| compound | space group | system | functional | G/A (ballistic) across (001) [×10¹⁵ S/m²] | G/A (ballistic) across (100) [×10¹⁵ S/m²] | G/A (ballistic) across (110) [×10¹⁵ S/m²] | G/A (ballistic) across (101) [×10¹⁵ S/m²] | G/A (ballistic) across (111) [×10¹⁵ S/m²] |
|---|---|---|---|---|---|---|---|---|
| tetragonal LaRhGe₃ | I4mm | r²SCAN geometry | DFT (PBEsol) | 0.385 | 0.377 | 0.373 | 0.388 | 0.379 |